With BLYP, we obtain for IrAlF6 [R-3] a formation energy per atom of -2.54 eV atom⁻¹.
With PET-OMat-S (machine-learned potential), we obtain for Ge2SeTe [P4/mmm] (remark: without LO-TO splitting) an ω$_{max}$(Γ) of 86 1/cm.
Calculations on LuCuZnAs$_2$ (lutetium copper zinc arsenide) [P3m1, no. 156] with DFT (r2SCAN) yield a cell length a of 4.053 Å, a length of lattice vector c of 6.645 Å, a D$_{calc}$ of 7.969 g/cc and an average nearest-neighbor distance ⟨d$_{NN}$⟩ of 2.540 Å.
With PBEsol+DMFT, we obtain for Ru5Ir2Ni [R-3m] a calculated band-gap energy of 0.00 eV.
Calculations on W3Ta2TiAl2 [Pm] with EAM (force field) (remark: without LO-TO splitting) yield an ω$_{max}$(Γ) of 360 1/cm.
With MACE-MPA-0 (machine-learned potential), we obtain for Ca$_4$CoSe$_5$ (calcium cobalt selenide) [R$\bar{3}$m, no. 166] a minimum optical phonon frequency ω$_{min}$ at the Γ point (imaginary modes negative) of 56.22 1/cm.
With GW (G0W0 from r2SCAN), we obtain for HfZrMo$_4$O$_{16}$ (hafnium zirconium molybdenum oxide) [C2, no. 5] (+0.5% (001) biaxial strain) a lowest photon energy hν with α ≥ 10 μm⁻¹ of 4.970 eV, a 589 nm reflectivity of 14.13 %, a refractive index at 589 nm of 2.205, an extinction coefficient k at 589 nm of 0.000, a refractive index at 193 nm of 2.705 and an extinction coefficient k at 193 nm of 1.476.
Calculations on alpha-Fe ((110)-plane biaxial strain: +3%, cell clamped out of plane) with MACE-MPA-0 (machine-learned potential) yield an energy relative to the unstrained structure of 30.91 meV atom⁻¹ and an average in-plane stress (σ$_{xx}$ + σ$_{yy}$)/2 (tensile > 0) of 12.96 GPa.
With DFT (r2SCAN), we obtain for Cu2Co2TeO6 [C2/m] an atomic volume of 11.2 Å^3/atom.
With DFT (r2SCAN), we obtain for intermetallic Ta$_4$Pd [Fmmm, no. 69] an atomic volume of 17.4 Å^3/atom.
With PET-OMat-S (machine-learned potential), we obtain for Y4Au2ZnGa [R-3m] an atomic volume of 23.3 Å^3/atom.
Calculations on BaSn2Te3 [P-3m1] (P-3m1 order with 33% unlike pairs) with WC yield a calculated band-gap energy of 0.70 eV.